amorphous InGaZnO4 (cooled at 270 K/ps), O atom (bonded to 2 In and 2 Zn; to 3 In and 1 Zn without the defect; 1.69 Å from the defect) at an O vacancy (charge +2; the missing O was bonded to 2 In and 2 Zn; nearest metals Zn at 1.6 Å, Zn at 1.9 Å, In at 2.5 Å, In at 2.6 Å and Ga at 3.0 Å) by LAK on r2SCAN geometries (remark: such values missed their lab check; a learned potential made the glass; includes a lasting rearrangement of the glass) => ¹⁷O quadrupolar coupling constant C_Q -2.86 MHz